Simulation summary

formula  system  theory  remark  result
H interstitial near the amorphous HfO2/amorphous Al2O3 interface  depth of 0.8 Å in amorphous Al2O3 from interface 2, 1 O neighbor(s) in charge state +1, 2 Hf neighbor(s) in charge state -1  HISS  one site in one model; shallow levels aren't counted; its depth differs with its charge  stable charge with the Fermi level at the VBM of amorphous HfO2 1 e; stable charge with the Fermi level at the CBM of amorphous HfO2 -1 e
tetragonal rutile O2Sn  N_O, charge +3, spin 1, about C1 symmetry, nucleus: O with 1 N at 1.27 Å and 2 Sn at 2.30 to 2.31 Å, 1.27 Å from the atom with the most spin  HSE  this charge is never the stable one  principal ¹⁷O hyperfine value (smallest in size) 20.2 MHz; principal ¹⁷O hyperfine value (middle in size) -20.8 MHz; principal ¹⁷O hyperfine value (largest in size) -61.7 MHz; core-polarization part of the isotropic ¹⁷O hyperfine coupling 32.6 MHz